{"formula": "(100)-oriented orthorhombic Hf0.5Zr0.5O2 on amorphous SiO2", "case": "added Cl atom (bonded to 1 Hf at 2.50 Å and 1 Zr at 2.50 Å with an angle of 104°; 0.1 Å into the amorphous SiO2 from the interface) at an O vacancy with added Cl (charge +1; 0.1 Å into the amorphous SiO2 from the interface) in a stack", "xc": "HSE06 hybrid DFT", "remark": "one small model of the interface; the alloy is an ordered stand-in", "ground-state intrinsic atomic orbital charge q_IAO of Cl [e]": -0.26}